{"compound": "InCuGeS3", "space_group": "Ama2", "method": "r²SCAN", "volume per atom [Å³ per atom]": 20.0}
{"compound": "L12 Ni3Ge", "space_group": "Pm-3m", "method": "MS2", "volume per atom [Å³ per atom]": 10.9}
{"compound": "Y4CoNi3Ga8", "space_group": "Cm", "method": "r²SCAN+rVV10", "volume per atom [Å³ per atom]": 17.0}
{"compound": "Na3LiGa4C4", "space_group": "P-6m2", "method": "SCAN+rVV10", "volume per atom [Å³ per atom]": 14.4}